chalcopyrite In$_{0.5}$Ga$_{0.5}$As, temperature: 300, bands: hse06, doping: 19
functional: Boltzmann transport at a constant relaxation time (r2SCAN's bands fitted to HSE06's, with spin-orbit coupling)
Seebeck coefficient with 10¹⁹ electrons per cm³ at 300 K from the bands alone: -37 μV/K
conductivity mass with 10¹⁹ electrons per cm³ at 300 K: 0.08 mₑ
complexity factor with 10¹⁹ electrons per cm³ at 300 K: 0.6
peak power factor with electrons at 300 K for 10 fs: 0.8 μW/(cm K²)
peak power factor with electrons at 300 K for 10 fs along the best axis: 0.8 μW/(cm K²)
ratio of the best axis's peak power factor with electrons at 300 K to the worst axis's at that doping: 1.0